Formula	Space group	Functional	Remark	Net moment [μB/atom]
RaNaAs	P-62m, no. 189	r²SCAN+rVV10	-	0.0
Pt2SiS4	P4/nmm, no. 129	r²SCAN+rVV10	-	0.0
Cs4Cl5	Cmmm	GGA-PBE	-	0.0
monoclinic LiVO3	C2/c	r²SCAN+U	-	0.0
SrP	P-62m	HSEsol	-	0.0
KCo4Se4	Cmmm	r²SCAN	-	0.0
Pd2Co	I4/mcm, no. 140	GGA-PBE	-	0.9
Ni3Pt4O8	P-1	r²SCAN+U	the magnetic order is undecided	0.3
Ga2PdTm	Cmcm, no. 63	GGA-PBE	4f moments left out	0.0
AlKP2S6	P312, no. 149	r²SCAN	-	0.0
MoVFeO7	P-1, no. 2	GGA-PBE	-	0.0
SrCaPb	Pnma	r²SCAN+rVV10	-	0.0
Os2SiB2	I4/mmm	r²SCAN	-	0.0
BiSrCs	Pnma, no. 62	r²SCAN+rVV10	-	0.0
Li2KPS4	I-42m, no. 121	r²SCAN+rVV10	-	0.0
FeKO2	C2/c, no. 15	r²SCAN+U	-	0.0
PbCsSb	Imm2, no. 44	r²SCAN+rVV10	-	0.0
ZnAuTi2	I4/mmm, no. 139	r²SCAN	-	0.0
FeYb2P2	Cmc2_1, no. 36	r²SCAN	-	0.0
Li2NiGeO4	Imma	r²SCAN	-	0.0
TcTi2	I4/mmm, no. 139	r²SCAN	-	0.4
RbNaSiO3	C2/m	r²SCAN	-	0.0
Li9Fe5O14	C2/m	r²SCAN+U	-	0.5
Ta2Ca4O9	P3, no. 143	r²SCAN	-	0.0